First-principles data

Within SevenNet-0+D3(BJ) (machine-learned potential), rubidium-site strontium in RbZn₄As₃ in P4/mmm (on 1 of 4 sublattice sites) is found to have a substitution energy of -1.05 eV. Within DFT (PBE), a neutral silicon-on-ruthenium antisite in CsCl-type RuSi in Pm3̄m (32-atom cell, Si-rich growth conditions) is found to have a defect formation energy of 2.89 eV. A (0001) film of Ni (~12 Å thick, outermost Ni replaced by Co) was studied in r2SCAN meta-GGA, where its work function equals 5.19 eV. Within SevenNet-l3i5+D3(BJ) (machine-learned potential), a neutral iodine vacancy in PI₃ in R3̄ (32-atom cell, I-rich growth conditions) is found to have a defect formation energy of 1.48 eV. Within PBE0@PBE, ordered NaGa₀.₅Al₀.₅O₂ in C2/m is found to have a computed widest gap near the Fermi level of 6.280 eV and a computed gap between filled and empty levels of 6.280 eV. Within DFT (PBEsol), a neutral zirconium-on-silicon antisite in ZrSiC₂ in R3m (vs. pure elements, 28 atoms/cell) is found to have a defect formation energy of -0.36 eV. The (010) surface of Li2CoTiO4 in C2/m (5.9 Å film) was studied in DFT (PBE), where its mean distance to the nearest neighbour equals 1.903 Å, its distance between the film's outermost nuclei equals 4.571 Å and its shortest distance between two atoms equals 1.813 Å. Within DFT-LDA, CuAg₃O₂ in R3̄m is found to have a volume of 15.4 Å³/atom.